* ordered AuBr0.5Cl0.5 (I4_1md): SevenNet-0 (machine-learned potential) highest Γ-point phonon frequency of the simulation cell 281.5 cm⁻¹, mixing enthalpy with respect to I41/amd AuCl and I41/amd AuBr -1.929 meV/atom
* ordered Hf0.5Ti0.5N (P2/m), vanadium dopant on a Ti site (site 2 of 2), 1 in 6: WC (remark: doubtful: it includes the strain energy of another functional's geometry) energy of substitution 1.56 eV
* FeTi2O4 (Fd-3m): PBEsol mean atomic volume 10.6 Å³/atom
* GaIn2Sb3 (P3m1), Sn dopant on an In site (site 1 of 2), 1 in 8: PBEsol unit-cell parameter a 4.530 angstrom, c lattice constant 11.15 angstrom, mean dopant-site bond length (CN = 4) 2.850 angstrom, relative change in mean atomic volume 1.169 %
* Hf4ZrC2N3 (Imm2): PET-OMat-S (machine-learned potential) ΔE_f -1.54 eV atom⁻¹
* Ge2NiPd, (100) thin film, about 9 Å thick (on the ordered crystal's own axes), with Co for the outermost Ni: r2SCAN density of states within about 0.2 eV of the Fermi energy 0.494 states/eV per atom
* BP (P6_3/mmc), two-dimensional structure, 1 layer: r2SCAN E_vac − E_VBM 5.28 eV
* CrO4Pb (Cmmm), (010) facet, 10.1 Å film: PBEsol specific surface energy 0.58 J/m²